Simulation summary

Within r²SCAN, a vacant Ga site at the As-core 30° Shockley partial dislocation in gallium arsenide (GaAs) (F4̄3m) (Burgers vector 1/6⟨112⟩, line along ⟨110⟩, glide plane (111), core structure: glide set, with its core atoms paired along the line, one defect per 16.0 Å of line) (remark: not checked against measurements; includes the potential of a charged line, which depends on the cell) is found to have a charge transition level ε(+1/-1) at the dislocation core, relative to the bulk VBM of 0.21 eV and a charge transition level ε(-1/-2) at the dislocation core, relative to the bulk VBM of 0.32 eV. A C atom (bonded to O and Mo, and to O of the surface) of intact adsorbed Mo(CO)6 on clean m-HfO₂(1̄11) (θ = 0.76 nm⁻²) was studied in r2SCAN ΔSCF on r2SCAN+rVV10 geometries (remark: not checked against measurements), where its initial-state part of the C 1s shift (relative to C bonded to O and Mo in gaseous hexacarbonylmolybdenum) equals -0.02 eV. Within ωB97M-V//ωB97X-D3(BJ), the reactant complex of the gas-phase reaction WCl5 + Si(NH2)4 → W(NH2)Cl4 + SiCl(NH2)3 (doublet; second reactant: a molecular model of an amino group; surface modeled: silicon nitride) (remark: not checked against measurements; strong spin-orbit coupling is left out) is found to have an enthalpy at 298 K with respect to the infinitely separated reactants of -126.7 kJ/mol. Within optB86b-vdW on r2SCAN geometries, Pt impurity in tungsten disilicide (WSi₂) (I4/mmm) (Δμi ≤ 0 and vacancy E_f ≥ 0 as the only bounds on the rich limits, no limits from other compounds) (remark: not checked against measurements; may not be converged with the cell's size; this route is in doubt) is found to have a W-rich equilibrium activation enthalpy of interstitial diffusion, with its most stable site as the zero of energy of 6.07 eV and a Si-rich equilibrium activation enthalpy of interstitial diffusion, with its most stable site as the zero of energy of 6.44 eV. Within RPBE on r2SCAN+rVV10 geometries, an Sn adatom on free-standing bicrystalline graphene with a pentagon-heptagon tilt boundary, θ = 21.8° (remark: not checked against measurements) is found to have a penetration barrier through the sheet from the landing site of 7.33 eV. the gas-phase reaction HF + SiH(NH2)3 → H2 + SiF(NH2)3 (second reactant: a molecular model of a hydride on nitride; surface modeled: silicon nitride) was studied in PBE0-D3(BJ)//ωB97X-D3(BJ) (remark: not checked against measurements), where its 298 K reaction enthalpy equals -148.2 kJ/mol. Within ωB97M-V//ωB97X-D3(BJ), gaseous SnHBr (name: bromohydridotin) is found to have a Sn(5p) character of the hole left by vertical ionisation of 33 %, a Br(4p) character of the hole left by vertical ionisation of 27 %, a H(1s) character of the hole left by vertical ionisation of 19 %, a Sn(5s) character of the hole left by vertical ionisation of 19 % and a root-mean-square radius of the orbital emptied on vertical ionisation of 2.0 Å. Within r²SCAN, Lu,Nb co-doped antipolar orthorhombic Pbca ZrO₂ with 12.5% Lu and 12.5% Nb on the cation sites (zero pressure, one Zr₂₄Lu₄Nb₄O₆₄ SQS) (remark: not checked against measurements) is found to have a pseudocubic lattice parameter, shortest axis of 5.041 Å, an intermediate axis length of the pseudocubic unit cell of 5.101 Å and a longest pseudocubic lattice parameter of 5.263 Å. Within LAK on r2SCAN geometries, diamond-cubic Ge (Fd-3m) with 3.12% of its atoms replaced by As (1.4×10²¹ cm⁻³) (periodic dopants in the neutral charge state, undoped r2SCAN lattice vectors, spin-orbit effects omitted, bottom of the conduction band taken at L) (remark: the same calculation in HSE06 missed its lab check) is found to have a Burstein–Moss shift ΔEBM (undoped host, rigid bands, same electron concentration) of 0.486 eV, an optical effective mass of the undoped host in the rigid-band approximation at the same electron concentration of 0.215 m_e and an unscreened free-carrier plasma energy from rigid filling of the undoped host's conduction bands to the same electron concentration of 2.96 eV. Within ωB97M(2)//PBE0-D3(BJ), the gas-phase reaction SiMe3(NHEt) → SiMe3(NH2) + C2H4 (remark: not checked against measurements) is found to have a single-step enthalpy barrier at 298 K of 287.1 kJ/mol. An ordered monolayer of the alkyne C10H18 (R-C≡CH → RCC* + ½ H2, R = octyl) on pristine Cu(111) (areal density 4.55 nm⁻², 1-molecule supercell) was studied in BEEF-vdW on rev-vdW-DF2 geometries (remark: this kind of calculation missed its lab check; such changes were mostly too negative), where its WF shift vs. uncoated substrate equals -1.84 eV. Within HSE, a Ga dangling bond (backed by three N) with added O near the interface of SiO2 on the polar faces of GaN (interface 1 (SiO₂ on Ga-polar GaN(0001)), 0.6 Å into the GaN) (remark: one site in one model; a lower structure may be missing; the passivant also bonds to other atoms; a nearby site is lower; a lower state of another sort isn't counted; this method missed its lab check) is found to have a thermodynamic charge-state transition energy (+1/-1) from the valence band top of GaN of 0.97 eV. layered hexagonal (held flat) ZnO with Mg on 66.7% of the cation sites (stress-free, one quasi-random Mg32Zn16O48 cell) was studied in DFT-LDA (remark: not checked against measurements), where its unit-cell parameter a equals 3.434 Å and its unit-cell dimension along the c axis equals 4.204 Å. Within transition-state theory on ωB97M(2)//PBE0-D3(BJ), the gas-phase reaction TiCp(OMe)3 → TiCpH(OMe)2 + HCHO (remark: not checked against measurements) is found to have a log10(k∞/s⁻¹) at 200 °C of -12.7, a log10(k∞/s⁻¹) at 300 °C of -8.2 and a log10(k∞/s⁻¹) at 400 °C of -5.1. the gas-phase reaction VMe4 + H2O → VMe3(OH) + CH4 was studied in transition-state theory on PBE0-D3(BJ) (remark: not checked against measurements; the barrier from the reactants' complex may be much higher), where its log10(k′/s⁻¹), with k′ the pseudo-first-order rate constant at 100 Pa co-reactant and 200 °C equals -0.6, its log10(k′/s⁻¹), with k′ the pseudo-first-order rate constant at 100 Pa co-reactant and 300 °C equals -0.1 and its log10(k′/s⁻¹), with k′ the pseudo-first-order rate constant at 100 Pa co-reactant and 400 °C equals 0.2. A surface Mo atom (bonded to 2 O and 10 Mo, and to Ge of the adsorbate; 1.1 Å below the adsorbate-free surface's top heavy atom) beside reacted GeH4 (split into GeH3 (on Mo) and H (on Mo)) on Mo(110)-(2×1) with 0.5 ML of O in threefold hollow sites (θ = 0.89 nm⁻²) was studied in r2SCAN ΔSCF on r2SCAN+rVV10 geometries (remark: its lab check passed, but had no case like this; other products may be lower), where its Mo 3d5/2 core-level binding energy relative to EF (calibrated against one experimental peak) equals 228.23 eV, its EB(Mo 3d5/2) − EB(substrate Mo 3d5/2) equals 0.34 eV, its initial-state part of BE(Mo 3d5/2) − BE(substrate Mo 3d5/2) equals 0.43 eV and its final-state term of ΔEB(Mo 3d5/2) relative to the substrate peak equals -0.09 eV.